When PdPtAuZn (space group F-43m, #216) is calculated with r²SCAN, the nearest-neighbour Pd–Au distance is 2.71 Å, the nearest-neighbour Pd–Zn distance is 2.71 Å and the nearest-neighbour Pt–Au distance is 2.71 Å.
We ran r2SCAN+rVV10 on Cs2NaCmCl6 (space group Fm-3m, #225) and found that its Cm–Cl nearest-neighbor distance is 2.68 Å, its nearest-neighbour Na–Cl distance is 2.70 Å and its nearest-neighbour Cs–Cl distance is 3.80 Å.
We ran r2SCAN+U+rVV10 on NaCuMnCl5 (space group C2/c, #15) and found that its nearest-neighbour Cu–Cl distance is 2.25 Å, its nearest-neighbour Mn–Cl distance is 2.32 Å and its nearest-neighbour Na–Cl distance is 2.71 Å.
When Gd2MnSbO7 (space group Imma, #74) is calculated with r2SCAN+U, the nearest-neighbour Mn–O distance is 1.95 Å, the nearest-neighbour Sb–O distance is 1.97 Å and the nearest-neighbour Gd–O distance is 2.22 Å.
When SrFeAl4 (space group Pmma, #51) is calculated with r²SCAN, the nearest-neighbour Fe–Al distance is 2.35 Å and the nearest-neighbour Sr–Fe distance is 3.22 Å.
We ran r²SCAN on Na4PaHf3S8 (space group R-3m) and found that its nearest-neighbour Hf–S distance is 2.60 Å, its nearest-neighbour Pa–S distance is 2.72 Å and its nearest-neighbour Na–S distance is 2.75 Å.
We ran r2SCAN+rVV10 on La2NICl2 (space group C2/m, #12) and found that its nearest-neighbour La–N distance is 2.37 Å, its nearest-neighbour La–Cl distance is 2.88 Å and its nearest-neighbour La–I distance is 3.32 Å.
We ran r2SCAN+rVV10 on CuInI4 (space group I-4, #82) and found that its nearest-neighbour Cu–I distance is 2.60 Å and its nearest-neighbour In–I distance is 2.75 Å.